First-principles data

LiTaO2 (space group P63/mmc); a fit to the RPA's screening (on r²SCAN's bands); inverse screening length: 1.43 Å⁻¹
CdZnGe2P4 (space group I-4); a fit to the RPA's screening (on r²SCAN's bands); inverse screening length: 1.24 Å⁻¹
Zn7In8Al8SnO32 (space group Fmm2); a fit to the RPA's screening (on r²SCAN's bands); inverse screening length: 1.37 Å⁻¹
KTl(CN)4 (space group #88); a fit to the RPA's screening (on r²SCAN's bands); inverse screening length: 1.27 Å⁻¹
Lu2ZrO5 (space group #15); a fit to the RPA's screening (on r²SCAN's bands); inverse screening length: 1.43 Å⁻¹
monoclinic Sr2CaWO6; a fit to the RPA's screening (on r²SCAN's bands); inverse screening length: 1.40 Å⁻¹
ZnMoTeO6 (space group P21212); a fit to the RPA's screening (on r²SCAN's bands); inverse screening length: 1.37 Å⁻¹
MgHg2Te3 (space group Cc); a fit to the RPA's screening (on r²SCAN's bands); inverse screening length: 1.11 Å⁻¹
CaHf(BO3)2 (space group #148); a fit to the RPA's screening (on r²SCAN's bands); inverse screening length: 1.45 Å⁻¹
InAsSe (space group #62); a fit to the RPA's screening (on r²SCAN's bands); inverse screening length: 1.19 Å⁻¹
BaBi2O4 (space group C2/m); a fit to the RPA's screening (on r²SCAN's bands); inverse screening length: 1.23 Å⁻¹
LaCO (space group #12); a fit to the RPA's screening (on r²SCAN's bands); inverse screening length: 1.37 Å⁻¹
Zn2SnSiP4 (space group #82); a fit to the RPA's screening (on r²SCAN's bands); inverse screening length: 1.24 Å⁻¹
GaAl3N4 (space group Pm); a fit to the RPA's screening (on r²SCAN's bands); inverse screening length: 1.40 Å⁻¹
HfS3 (space group P21/m); a fit to the RPA's screening (on r²SCAN's bands); inverse screening length: 1.34 Å⁻¹
CdGaSbSe (space group #29); a fit to the RPA's screening (on r²SCAN's bands); inverse screening length: 1.15 Å⁻¹